| crystal | system | functional | remark | result |
|---|---|---|---|---|
| non-crystalline HfO2 with 6.7 surface OH groups per square nanometer | inhibitor layer of (dimethylamino)dimethyl(3,3,3-trifluoropropyl)silane (bound by SiMe2(C2H4CF3)(NMe2) + H* → SiC5H10F3* + C2H7N), 1.19 nm² cell | ωB97M-V//r2SCAN+rVV10 | r2SCAN+rVV10 missed its lab check on layers' densities and losses; one patch of a glass that a learned potential made | θ_sat, until sites run out or further molecules gain over 0.5 eV less than the first 1.7 molecules per nm² |
| bare TiN(100) | inhibitor layer of tris(dimethylamino)(methyl)silane (bound by SiMe(NMe2)3 → SiC7H20N3* + ½ H2), 1.78 nm² cell | rev-vdW-DF2//r2SCAN+rVV10 | r2SCAN+rVV10 missed its lab check on layers' densities and losses; its electronic state is in doubt; this layer may not form | θ_sat, until sites run out or further molecules gain over 0.5 eV less than the first 1.1 molecules per nm² |
| bare Ru(0001) slab | inhibitor layer of benzenethiol (bound by PhSH → C6H5S* + ½ H2), 1.57 nm² cell | RPBE//r2SCAN+rVV10 | r2SCAN+rVV10 missed its lab check on layers' densities and losses | θ_sat, until sites run out or further molecules gain over 2.0 eV less than the first 2.5 molecules per nm² |
| O-precovered Mo(110) (θ = 0.5 ML, threefold hollows, 2×1 structure) | inhibitor layer of aniline (bound by aniline → C6H6N* + ½ H2), 1.82 nm² cell | r2SCAN+rVV10 | this method missed its lab check on layers' densities and losses | θ_sat, until sites run out or further molecules gain over 0.7 eV less than the first 3.9 molecules per nm² |